Zr₈N₂O in C2/m, (010)-oriented surface, d_slab = 3.8 Å by r2SCAN+rVV10 => N(E) within ~0.2 eV of EF 0.914 states/eV per atom
GdBi in Fm-3m by HSE06 hybrid DFT => N(E) within ~0.2 eV of EF 0.095 states/eV per atom, maximum spin magnetic moment on a single atom 6.896 Bohr magnetons
InV₂ in I4/mmm, (110)-oriented surface, d_slab = 11.2 Å by r2SCAN meta-GGA => N(E) within ~0.2 eV of EF 0.925 states/eV per atom
Sc₃SeS₂ in Immm, (100)-oriented surface, d_slab = 3.7 Å by r2SCAN+SOC => N(E) within ~0.2 eV of EF 0.591 states/eV per atom
BiSn₃In in P2₁/m, (001)-oriented surface, d_slab = 8.7 Å by DFT-LDA => N(E) within ~0.2 eV of EF 0.547 states/eV per atom
GaMg₃ in Pm-3m, (311)-oriented surface, d_slab = 11.7 Å by DFT (PBEsol) => N(E) within ~0.2 eV of EF 0.430 states/eV per atom
Bi₂Mg₆N in Fm-3m, (111)-oriented surface, d_slab = 15.6 Å by r2SCAN meta-GGA => N(E) within ~0.2 eV of EF 0.207 states/eV per atom
RuCrTa₆ in I4/mmm, (100)-oriented surface, d_slab = 8.9 Å by DFT (PBEsol) => N(E) within ~0.2 eV of EF 0.968 states/eV per atom
Sn₂VS₂Se₄ in Cm, two-dimensional structure, thickness of 2 layers by DFT-LDA => N(E) within ~0.2 eV of EF 0.416 states/eV per atom, spin polarization near the Fermi level 43.77 %, maximum spin magnetic moment on a single atom 0.615 Bohr magnetons
CuBaTeO₆ in P312, (11-20)-oriented surface, d_slab = 5.1 Å by DFT (PBEsol) => N(E) within ~0.2 eV of EF 1.175 states/eV per atom
Zr3Pt3ZnAl2, (010) film, about 12 Å thick ({10-10} on the underlying hexagonal axes) by DFT (PBEsol) => N(E) within ~0.2 eV of EF 0.712 states/eV per atom
LuCuAs2 in P4/nmm, (100) surface, 3.8 Å film by mBEEF (remark: doubtful) => N(E) within ~0.2 eV of EF 0.129 states/eV per atom
TaMoNiAl in F-43m, (110) surface, 10.8 Å film by vdW-DF3-opt2 => N(E) within ~0.2 eV of EF 0.816 states/eV per atom
Ag₈Au, (110) thin film, approx. thickness: 12 Å, orientation: {100} (parent cubic basis), substitution: In for outermost Ag by r2SCAN meta-GGA => N(E) within ~0.2 eV of EF 0.350 states/eV per atom
La3Cu2Zn in P4/mmm by HSE06 hybrid DFT => N(E) within ~0.2 eV of EF 0.748 states/eV per atom
IrGa2O6, (010) film, about 10 Å thick (on the ordered crystal's own axes) by r2SCAN meta-GGA => N(E) within ~0.2 eV of EF 0.479 states/eV per atom
Au2Cu in I4/mmm, (001) surface, 16.5 Å film by r2SCAN+SOC => N(E) within ~0.2 eV of EF 0.273 states/eV per atom
AgMgBa in P4/nmm, (100)-oriented surface, d_slab = 9.4 Å by r2SCAN+SOC (remark: doubtful) => N(E) within ~0.2 eV of EF 0.617 states/eV per atom
Pt3O4 in Pm-3n, (111) surface, 4.8 Å film by DFT (PBEsol) => N(E) within ~0.2 eV of EF 1.256 states/eV per atom
WSi₂C₃, (010) thin film, thickness t ≈ 14 Å (ordered-cell indices) by optB86b-vdW => N(E) within ~0.2 eV of EF 0.322 states/eV per atom
ScLa₄Mg₃ in P4/mmm by r2SCAN+D3(BJ)-ATM => N(E) within ~0.2 eV of EF 1.079 states/eV per atom
FeGe2 in I4/mcm, (100) surface, 5.8 Å film by HSE06 hybrid DFT (remark: doubtful) => N(E) within ~0.2 eV of EF 0.283 states/eV per atom, spin polarization near the Fermi level -2.38 %
Pd₄Cr, (001) thin film, ca. 8 Å thick, outermost chromium exchanged for tantalum by r2SCAN meta-GGA => N(E) within ~0.2 eV of EF 0.687 states/eV per atom, spin polarization near the Fermi level -2.42 %, maximum spin magnetic moment on a single atom 3.634 Bohr magnetons
TiMnRuAl in F-43m, (110) surface, 8.4 Å film by rev-vdW-DF2 => N(E) within ~0.2 eV of EF 0.952 states/eV per atom, spin polarization near the Fermi level -40.09 %, maximum spin magnetic moment on a single atom 3.128 Bohr magnetons